Calculated properties

We ran SCAN on RhPt (P4/nmm) and found that its density of states within about 0.2 eV of the Fermi level is 1.473 states/eV per atom and its mean Fermi velocity is 3.839 10⁵ m/s.
When Mo2O2IBr3 (P1) is calculated with r2SCAN+rVV10 (remark: doubtful), the density of states within about 0.2 eV of the Fermi level is 0.319 states/eV per atom and the largest spin moment on one atom is 0.818 μB.
We ran HISS on TaVSn2 (I4mm) (pressure: 2 GPa) and found that its density of states within about 0.2 eV of the Fermi level is 0.404 states/eV per atom and its mean Fermi velocity is 3.152 10⁵ m/s.
When TiVGe (P4/nmm) is calculated with MS0, the density of states within about 0.2 eV of the Fermi level is 0.526 states/eV per atom.
We ran HSEsol on L10 VIr and found that its density of states within about 0.2 eV of the Fermi level is 0.754 states/eV per atom and its mean Fermi velocity is 5.923 10⁵ m/s.
When ordered LaP0.5Sb0.5 (P4/mmm) (lattice parameters set to La2AsSb values) is calculated with r2SCAN+rVV10, the density of states within about 0.2 eV of the Fermi level is 0.054 states/eV per atom.
When SrCuO2 (Cmcm) (biaxially strained by -2% in the (010) plane) is calculated with optPBE-vdW (remark: doubtful: a missing or small moment may come from starting with too little spin, or none), the density of states within about 0.2 eV of the Fermi level is 0.186 states/eV per atom.
We ran hybrid DFT (HSE06) on LaZn3 (P6_3/mmc) (lattice parameters set to LaAl3 values) and found that its density of states within about 0.2 eV of the Fermi level is 0.682 states/eV per atom.
We ran WC on ScZrCoZn (P4mm) and found that its density of states within about 0.2 eV of the Fermi level is 0.775 states/eV per atom, its mean Fermi velocity is 2.600 10⁵ m/s, its spin polarisation near the Fermi level is 0.91 % and its largest spin moment on one atom is 0.817 μB.
We ran DFT (LDA) on SrTa2Pt2 (I4/mmm) and found that its density of states within about 0.2 eV of the Fermi level is 0.767 states/eV per atom.
When WCo (P4/mmm) is calculated with hybrid DFT (HSE06), the density of states within about 0.2 eV of the Fermi level is 0.356 states/eV per atom and the mean Fermi velocity is 8.650 10⁵ m/s.
When TiIrCu (Cmcm) (pressure: 7.5 GPa) is calculated with v2-sregTM, the density of states within about 0.2 eV of the Fermi level is 0.469 states/eV per atom.